MgCu2TiSe4 [I-4, no. 82], in the unit cell of MgCu2TiS4 | DFT-PBEsol (remark: doubtful) | electron band mass 1.13 m_0
Ca2SnO4 [Pbam], -1.5% biaxial strain in the (010) plane | PBEsol+D3(BJ) | electron band mass 0.37 m_0
CaBiSe2Br [C2/m, no. 12], -1.5% (001) biaxial strain | DFT-PBEsol | electron band mass 0.28 m_0
Zr3Pt4Sb4 [I-42m, no. 121] | DFT (r2SCAN) | electron band mass 0.41 m_0
SbCl5 [P21/c], at 2 GPa | HSE06+D3(BJ) (remark: doubtful: the result may have an error that comes from the set-up or the analysis) | electron band mass 1.59 m_0
LiNbIrAl [F-43m] | DFT (r2SCAN) (remark: doubtful: the gap is so narrow that the bands may be inverted) | electron band mass 0.26 m_0
MgCdHg2Se4 [Pmm2] | SCAN+rVV10 | electron band mass 0.05 m_0
9R-zinc monosulfide [R3m, no. 160] | hybrid DFT (HSE06) | electron band mass 0.20 m_0; vs experiment: ZnS (phase not stated): electron mass = 0.27 m_e
cadmium hafnate (CdHfO3) [R-3, no. 148], in the unit cell of ZnHfO3 | DFT-PBEsol | electron band mass 0.46 m_0
Ga2SeSTe [Cc], +4.5% shear strain between [010] and [001] | hybrid DFT (HSE06) (remark: doubtful) | electron band mass 0.38 m_0
C3Cl3N3 [C2/c, no. 15] | r²SCAN+D4 | electron band mass 2.36 m_0
Cs2Mg2KTlTe4 [Cm, no. 8], sheared by +4.5% between the [100] and [010] axes | DFT-PBEsol (remark: doubtful) | electron band mass 0.41 m_0
Al2Se3S2 [Cm], -2% uniaxial strain along [010] | r²SCAN+D3(BJ) | electron band mass 0.64 m_0
R-diniobium pentoxide, +1.5% (100) biaxial strain | DFT (LDA) | electron band mass 0.74 m_0; vs experiment: Nb2O5 (α): electron mass = 4 m_e (oxygen-deficient, n-type, Seebeck effect)
C2H6Zn [P21/c] | rVV10 | electron band mass 0.61 m_0
krypton (Kr) [Im-3m, no. 229] | mTASK | electron band mass 0.54 m_0; vs experiment: Kr (solid, Fm-3m): electron mass = 0.5 m_e (from Wannier series of methyl iodide impurity, impurity absorption spectra)